First-principles data

Ba3Sr3ZrO8 (C2/m) by r2SCAN -> volume 19.2 Å³ per atom
tetragonal GaInAs2 (I-42m), Sn at the In position (site 1 of 2), 1/8 substitution by LDA (remark: doubtful: it includes the strain energy of another functional's geometry) -> substitution energy 0.75 eV
monoclinic Al2B3As3Sb2 (C2), Ge at the Al position (site 2 of 2), 1/10 substitution by LDA -> density of states N(E) averaged over approximately E_F ± 0.4 eV 0.197 states/eV per atom
FePt2Ni6 (C2/m) by PBEsol -> polycrystalline longitudinal elastic wave velocity v_l 5.356 km s⁻¹, isotropic aggregate V_S 2.741 km s⁻¹, θ_D from elastic constants 403.3 K
rhombohedral Sn2Mg (R32), neutral missing Sn atom (next to 4 Mg and 8 Sn), simulation box of 24 atoms by LDA -> density of states N(E) averaged over approximately E_F ± 0.4 eV 0.481 states/eV per atom
orthorhombic Pd4NbTa (Cmmm) by r2SCAN -> bulk modulus 217 GPa
hexagonal Co3Mn (P-6m2), (11-20) surface plane, film thickness 4.9 Å by HSE06 (remark: doubtful: it includes the strain energy of another functional's geometry) -> surface energy per unit area 0.45 J/m^2
Cr3C2 (Cmcm), Cu substituting for Cr (site 1 of 2), 1 in 18 by HSE06 -> substitution energy 1.21 eV
orthorhombic SnIn2Ba5 (Fmmm), As at the Sn position, 1/4 substitution by r2SCAN -> density of states N(E) averaged over approximately E_F ± 0.4 eV 0.938 states/eV per atom
tetragonal NiNb (P4/mmm), (110) surface plane, film thickness 3.8 Å by PBEsol -> surface energy per unit area 2.40 J/m^2
tetragonal GaPd2MgSr (I-4m2) by LDA -> density of states N(E) averaged over approximately E_F ± 0.4 eV 0.455 states/eV per atom
cubic AlV4Se8 (F-43m), (001) surface plane, film thickness 10.1 Å by HSE06 (remark: doubtful: it includes the strain energy of another functional's geometry) -> surface energy per unit area -0.10 J/m^2
tetragonal InAgSiSe4 (I-4) by TM (remark: doubtful: it includes the strain energy of another functional's geometry) -> formation energy per atom -0.40 eV atom⁻¹
trigonal CoIr2Ru3 (P-3m1), (10-10) surface plane, film thickness 9.2 Å by r2SCAN -> surface energy per unit area 2.92 J/m^2
orthorhombic TiBr2I (Cmcm) by LDA (remark: doubtful) -> spin polarization ratio near the Fermi energy 14.01 %
In2Ga2Se3Te (Pm), sheet, 2 layers by r²SCAN+D3(BJ) -> calculated minimum direct band gap 1.141 eV
cubic GaPtGe (F-43m), (110) surface plane, film thickness 6.3 Å by LDA -> workfunction 4.94 eV
tetragonal InPdCa2 (P4/mmm) by OFR2 -> density of states N(E) averaged over approximately E_F ± 0.2 eV 0.475 states/eV per atom, mean Fermi velocity ⟨v_F⟩ 6.723 10⁵ m/s
tetragonal AlPd2Ti2Sb (I-42d), (110) surface plane, film thickness 8.5 Å by PBEsol -> surface energy per unit area 1.80 J/m^2
tetragonal AlWTa2 (P4/mmm), neutral Ta-on-W antisite defect, 32-atom cell, μ_i = μ_i(pure element) by r²SCAN+SOC -> ΔE_f 0.00 eV
orthorhombic Al3CuInMg2Ge2 (Amm2) by HSE06 -> formation energy per atom -0.08 eV atom⁻¹
rhombohedral In4Au3AgO8 (R-3m) by OFR2 (remark: doubtful: the gap is so narrow that the bands may be inverted) -> harmonic mean of the directional hole effective masses 0.517 m0
trigonal InKBr3 (P-3) by rev-vdW-DF2 -> calculated widest DOS gap near the Fermi level E_F 2.280 eV, calculated energy separation between the highest filled and lowest empty states 2.280 eV
Be2Si2PAs3 (C2) by PBEsol -> formation energy per atom -0.25 eV atom⁻¹